Hf-V-Fe compound HfVFe in Amm2, orthorhombic
functional: r²SCAN
enthalpy of formation: -0.14 eV atom⁻¹

yttrium tin carbide Y4Sn2C in I4/mmm, tetragonal
functional: r²SCAN
enthalpy of formation: -0.83 eV atom⁻¹

Y-Pd-Ga compound YPd9Ga2 in P4/mmm, tetragonal
functional: r²SCAN
enthalpy of formation: -0.59 eV atom⁻¹

Sc-Ru-In compound Sc4Ru5In in P4/mmm, tetragonal
functional: r²SCAN
enthalpy of formation: -0.45 eV atom⁻¹

Mn-Ni-Zn compound MnNi14Zn in Amm2, orthorhombic
functional: r²SCAN
enthalpy of formation: -0.04 eV atom⁻¹

PbMoBr6 in C2/m
functional: r2SCAN+U+rVV10
enthalpy of formation: -0.75 eV atom⁻¹

LaScPd2 in R-3m
functional: r²SCAN
enthalpy of formation: -0.80 eV atom⁻¹

SnRb2SbH in P21/m, monoclinic
functional: r2SCAN+rVV10
enthalpy of formation: -0.42 eV atom⁻¹

Ca-Au-Al compound Ca3Au2Al9 in Immm, orthorhombic
functional: r²SCAN
enthalpy of formation: -0.41 eV atom⁻¹

YHfZr2N4 in R3m
functional: r²SCAN
enthalpy of formation: -1.95 eV atom⁻¹

C10H16Ga2 in P21/c, monoclinic
functional: r2SCAN+rVV10
enthalpy of formation: -0.04 eV atom⁻¹

Sr-La-Pa-Bi compound Sr2LaPaBi4 in P2/m, monoclinic
functional: r2SCAN+rVV10
enthalpy of formation: -0.95 eV atom⁻¹

C10H24Br3HgN in P-1
functional: r2SCAN+rVV10
enthalpy of formation: -0.24 eV atom⁻¹

Mg-In-Bi compound Mg2InBi2 in P21/m, monoclinic
functional: r2SCAN+rVV10
enthalpy of formation: -0.16 eV atom⁻¹

strontium europium sulfide Sr2EuS3 in P-3m1, trigonal
functional: r2SCAN+rVV10
enthalpy of formation: -2.48 eV atom⁻¹

NaHgInCl6 in P-31c
functional: r2SCAN+rVV10
enthalpy of formation: -1.40 eV atom⁻¹